At the HSE06 level, AlIn<sub>2</sub>N<sub>3</sub> in Cm shows a calculated maximum bandgap in the neighbourhood of the Fermi energy of 1.637 eV and a calculated E<sub>gap</sub> (HOMO-LUMO) of 1.637 eV.
According to TPSS, the (010) surface of InGa3As3Sb in Cm (10.4 Å film) (remark: doubtful: it includes the strain energy of another functional's geometry) has a surface formation energy of 0.43 J/m^2.
At the PBE level, Ta substituting for Zr in HfZrTiN3 in P3m1 (1 in 4) (remark: doubtful: it includes the strain energy of another functional's geometry) shows an energy of substitution of 1.67 eV.
According to r²SCAN+rVV10, LiCoF4 in P21/c (remark: not the ground state; doubtful: it includes the strain energy of another functional's geometry) has an E<sub>f</sub> of -2.55 eV atom⁻¹.
In experiments on InP (F-43m), the surface energy is 0.86 J/m² (single crystal, (110) face, indentation bend fracture). According to PBEsol, the (10-10) surface of wurtzite InP in P63mc (10.8 Å film) has a surface formation energy of 0.61 J/m^2.
At the MACE-MPA-0 (machine-learned potential) level, a neutral boron interstitial in Al<sub>4</sub>NiPt<sub>3</sub> in R3 (under -0.5% of biaxial strain in the (0001) plane ({111} on the underlying cubic axes), 32-atom cell, from the pure elements) shows a formation energy E<sub>f</sub> of 1.97 eV.
According to PBEsol, β1-NiZn has a DOS within ~0.2 eV of E<sub>F</sub> of 0.313 states/eV per atom.
According to LDA, the (0001) corundum-type In<sub>2</sub>O<sub>3</sub> surface (7.2 Å film) has a surface formation energy of 1.34 J/m^2.
According to PBE, magnesium at the sodium position in LaNaO<sub>2</sub> in I4<sub>1</sub>/amd (1 in 8) (remark: doubtful) has a net spin magnetization integrated over the cell of 0.111 μ_B and a maximum atom-resolved spin moment of 0.013 μ_B.
According to LDA, a sheet of In4TeSeS2 in Pm (1 layer) (remark: doubtful) has an ionization potential (IP) of 5.68 eV.
At the PBEsol level, the (001) Co surface in Fm-3m (15.6 Å film) shows a DOS within ~0.2 eV of E<sub>F</sub> of 1.163 states/eV per atom, an electron spin polarization in an energy window around E<sub>F</sub> of -74.42 % and a maximum atom-resolved spin moment of 1.809 μ_B.
According to r2SCAN, the (10-10) HfNi<sub>2</sub>Sb surface in P6<sub>3</sub>/mmc (10.8 Å film) has a DOS within ~0.2 eV of E<sub>F</sub> of 0.645 states/eV per atom.
According to LDA, neutral germanium on the selenium site in GeSb<sub>2</sub>Se<sub>2</sub>Te<sub>2</sub> in R-3m (28-atom cell, from the pure elements) (remark: doubtful: it includes the strain energy of another functional's geometry) has a formation energy E<sub>f</sub> of 1.04 eV.
At the vdW-DF-C09 level, the (100) surface of ZrTi5N6 in C2/m (6.4 Å film) shows a DOS within ~0.2 eV of E<sub>F</sub> of 0.360 states/eV per atom.
According to rev-vdW-DF2, a two-dimensional crystal of Ga<sub>3</sub>In<sub>3</sub>S<sub>2</sub>Se<sub>4</sub> in Cm (1 layer) has a conduction band minimum below the vacuum level of 4.57 eV.
According to MEAM (force field), the (111) Al<sub>3</sub>Co surface in Pm-3m (4.3 Å film) has a surface formation energy of 1.10 J/m^2.
At the PBEsol level, GeO<sub>4</sub>Si in P2<sub>1</sub>/c shows a directionally averaged hole effective mass (harmonic mean) of 1.262 mₑ.
According to PET-MAD-S 1.6 (machine-learned potential), Nb2WMo2 in C2/m (remark: without LO-TO splitting) has an ω<sub>max</sub>(Γ) of 210 1/cm.
According to PBEsol, N substituting for O (site 3 of 3) in Mg3Zn2O5 in R-3m (1 in 20) has an a of 3.000 Å, a c lattice constant of 36.66 Å, a mean dopant–neighbour distance over the 6 closest atoms of 2.113 Å and a relative change in volume per atom of 0.339 %.
At the PBE level, AsLiMnO<sub>4</sub> in I-4 shows a C44 of 26.52 GPa, a maximum atom-resolved spin moment of 4.423 μ_B, a Hill-averaged Poisson ratio of 0.345, an aggregate compressional wave velocity V<sub>P</sub> of 4.666 km s⁻¹, an isotropic aggregate V<sub>S</sub> of 2.272 km s⁻¹ and a Debye temperature derived from elastic moduli of 314.6 K.
At the SCAN level, the (010) Hg<sub>2</sub>S<sub>4</sub>SeZn<sub>3</sub> surface in Imm2 (4.0 Å film) (remark: doubtful: it includes the strain energy of another functional's geometry) shows a surface formation energy of 0.30 J/m^2.
According to PET-OMAD-S (machine-learned potential), 3C-CSi in F-43m has a mixing energy relative to C and Si in the Fd-3m structure of -273.6 meV/atom.
At the r2SCAN level, the (11-20) surface of CrNbC2 in P-6m2 (4.4 Å film) (remark: doubtful) shows a DOS within ~0.2 eV of E<sub>F</sub> of 1.043 states/eV per atom.
At the LDA level, a two-dimensional crystal of S<sub>3</sub>Sb<sub>2</sub> in Pnma (2 layers) shows an ionization potential (IP) of 5.58 eV.